Calculated properties

At the BLYP level, orthorhombic Pd₃Nb₂S₈ in Pbam (in the Pd₃Nb₂Se₈ lattice) (remark: doubtful: a control may not isolate what it is meant to, or may not be quite as described) shows a CBM effective mass of 0.82 m₀. According to PET-OMat-S (machine-learned potential), orthorhombic CdHfO₃ in Pnma has a V/N of 12.7 A^3/atom. At the PBE level, ScTiIr6B in F-43m shows a V/N of 14.2 A^3/atom. At the PBE level, MgB2TiO6 in R-3 (-0.8% biaxial strain in the (11-20) plane) shows a cell length a of 4.668 Å, a c-axis lattice parameter of 14.65 Å, a ρ of 3.400 g cm⁻³, an average nearest-neighbour interatomic distance of 1.518 Å, a shortest O–X distance (X in the first shell) of 1.385 Å and a largest O–ligand distance in the first coordination shell of 1.387 Å. According to GFN1-xTB (tight binding), monoclinic Ge₃Si in C2/m has a V/N of 23.7 A^3/atom. According to PBE, tetragonal Ba₂ZrTiO₆ in P4/mmm has a CBM effective mass of 0.65 m₀. At the LDA level, tetragonal Pb₂ZrTiO₆ in P4mm shows an enthalpy of formation of -2.74 eV per atom. At the PET-MAD-S 1.6 (machine-learned potential) level, monoclinic SnCdGe₂N₄ in Cm shows a wavenumber of the lowest-lying optical phonon at the Brillouin zone centre (negative if imaginary) of -81.32 cm⁻¹.